crystal & space group & functional & remark & result \\
\hline
SrPd4Ge12 & Im-3 & DFT (r2SCAN) & - & reflectance at 450 nm 63 %; reflectance at 550 nm 59 %; reflectance at 633 nm 57 %; reflectance at 650 nm 57 % \\
AuGdSrTe2Se & Cmcm & r²SCAN+rVV10 & - & Gd-site μ_spin magnitude (incl. SOC) 6.97 μB \\
Sc2Rh3Pt3 & Pmmm & DFT (r2SCAN) & - & imaginary part of the dielectric constant due to interband transitions at 3 eV 25; imaginary part of the dielectric constant due to interband transitions at 5 eV 8.7 \\
Mg4TiRh5 & P4/mmm & DFT (r2SCAN) & - & bare intraband plasma frequency ħω_p 5.18 eV; lowest of the three principal unscreened plasma energies 4.58 eV; lowest volume plasmon energy Ep 14.58 eV; plasmonic quality factor −ε1/ε2 at 633 nm 0.21; opaque-surface solar absorptance α_sol 38 %; T_lum (film thickness 10 nm) 30 % \\
Zn3Cu2Ir2 & P-1 & DFT (r2SCAN) & - & electronic density of states at the Fermi level N(EF) 0.45 per eV per atom \\
Pd2MgCa3 & Immm & DFT (r2SCAN) & - & stiffness coefficient c44 22.1 GPa; stiffness coefficient c55 20.5 GPa; stiffness coefficient c66 28.3 GPa \\
Sn2GaCa6 & P-62m & DFT (r2SCAN) & - & wavelength of the reflectance dip 420 nm; reflectance R(λ_dip) 31 % \\
CrNb5Ta2 & Pbam & DFT (r2SCAN) & - & N(EF) including spin-orbit coupling 0.97 per eV per atom; E_coh (SOC) 6.23 eV atom⁻¹ \\
C28H18Br4CuF2N2O2 & C2 & r²SCAN+rVV10 & - & valence band edge splitting ΔEv between spin channels 0.02 eV; opposite-spin conduction band edge above the CBM 0.90 eV \\
ErNaK2Cl6 & P21/c & hybrid DFT (HSE06) & 4f levels left out & calculated direct band gap 7.10 eV \\
Y2Sb & I4/mmm & r²SCAN+rVV10 & - & 4d-projected local density of states at the Fermi level per eV per yttrium atom 1.07; 5s-projected local density of states at the Fermi level per eV per antimony atom 0.010; 5p-projected local density of states at the Fermi level per eV per antimony atom 0.080 \\
RuNi2S4 & Imma & DFT (r2SCAN) & - & magnetisation μ0M 0.091 T; spin polarization ratio at the Fermi level 6 % \\
Na2Tl3InBr6 & C2/m & r²SCAN+rVV10 & - & hull distance 41 meV per atom; crystal binding energy relative to isolated atoms 2.90 eV atom⁻¹; mass density 5.39 g/cm³; SOC-corrected formation energy -1.115 eV atom⁻¹ \\
Fe4NbSi2 & P42/mnm & DFT (r2SCAN) & - & electronic density of states at the Fermi level N(EF) 0.72 per eV per atom \\
CoCs3Cl7 & P21/c & r²SCAN+U+rVV10 & - & local magnetic moment on Co 1.55 μB \\
Ta3LaO9 & C2/m & DFT (r2SCAN) & - & effective mass of electrons along the crystallographic b axis 0.34 m0; conduction-band effective mass along a 0.35 m0; effective electron mass along c* 36 m0 \\
Au3Co2Zr3 & P-62m & DFT (r2SCAN) & - & absorption cross section per unit volume of a small sphere in water from 400 to 700 nm 13 μm²/μm³; absorption cross section per unit volume of a small sphere in water from 700 to 1350 nm 4.3 μm²/μm³ \\
AuMo5Ta6 & Immm & DFT (r2SCAN) & - & shortest Ta–Mo distance 2.74 Å; shortest Ta–Au distance 2.85 Å \\
NaEu3S4O16 & Pm & DFT (r2SCAN) & - & shortest S–O distance 1.45 Å; shortest Eu–O distance 2.41 Å; shortest Na–O distance 2.43 Å \\
HfZrAl2 & P4/mmm & DFT (r2SCAN) & - & magnitude of the Zr quadrupole coupling constant 13.1 MHz; maximum zirconium nuclear quadrupole resonance (NQR) frequency 3.92 MHz; Vzz(Al) -2.68 ×10²¹ V/m²; asymmetry parameter of the electric field gradient at Al 0.00; magnitude of the Al quadrupole coupling constant 9.52 MHz; maximum aluminum nuclear quadrupole resonance (NQR) frequency 2.85 MHz \\
Na5UO2(HSO4)(SO4)3·H2O & P-1 & DFT (r2SCAN) & - & B0 36 GPa \\
Ag3Mn(PO4)2 & P-1 & r²SCAN+U & - & Néel temperature 5.0 K; mean-field transition temperature TMF 12 K; ΘCW -13 K; total magnon bandwidth W_mag 1.6 meV; maximum magnon propagation speed 1.2 km/s; spin-wave velocity along the slowest direction 0.11 km/s \\
Al8Ca3 & Immm & DFT (r2SCAN) & - & imaginary part of the dielectric constant due to interband transitions at 3 eV 16; imaginary part of the dielectric constant due to interband transitions at 5 eV 4.3 \\
Sn2RbBrCl4 & I4/mcm & r²SCAN+rVV10 & - & DOS-weighted average of E − E_VBM over occupied Br 4p states -2.28 eV; 3p-projected electron count per Cl site in the occupied bands 5.5; DOS-weighted average of E − E_VBM over occupied Cl 3p states -2.02 eV \\
IrTi2S6 & C2/m & r²SCAN+rVV10 & - & ε1 at 633 nm 11; Im(ε) at 633 nm 7.5 \\
InZn2Zr & P4/mmm & DFT (r2SCAN) & - & B0 102 GPa \\
AlNd3C & Pm-3m & DFT (r2SCAN) & - & mean Bader basin volume V_Bader of Nd 23.5 Å^3; mean Bader basin volume V_Bader of Al 44.4 Å^3; mean Bader basin volume V_Bader of C 17.9 Å^3 \\
Sr3MgPt8 & R3m & DFT (r2SCAN) & - & 5d-projected electron count per Pt site in the occupied bands 9.2; occupied Pt 5d band centre relative to EF -3.19 eV \\
Pd4Sc & Imma & DFT (r2SCAN) & - & hyperbolic window width 0.00 eV; average interband ε₂ between 800 and 2500 nm 32 \\
C10H9N3O4 & P-1 & r²SCAN+SOC & - & spin splitting ΔEVB 0.00 meV; valence-band spin-splitting strength αv 0.00 eV Å; spin-splitting energy ΔE (CB) 0.00 meV; spin-splitting strength α in the conduction band 0.00 eV Å \\
ZnSrAsH & P3m1 & r²SCAN+SOC & - & ΔSO 0.23 eV; spin splitting ΔEVB 0.00 meV; valence-band spin-splitting strength αv 0.20 eV Å; spin-splitting energy ΔE (CB) 0.00 meV; spin-splitting strength α in the conduction band 0.08 eV Å \\
InZnRh4Sc2 & R-3m & DFT (r2SCAN) & - & bare intraband plasma frequency ħω_p 4.26 eV; lowest of the three principal unscreened plasma energies 4.19 eV; lowest volume plasmon energy Ep 13.22 eV; plasmonic quality factor −ε1/ε2 at 633 nm 0.41; opaque-surface solar absorptance α_sol 43 %; T_lum (film thickness 10 nm) 34 % \\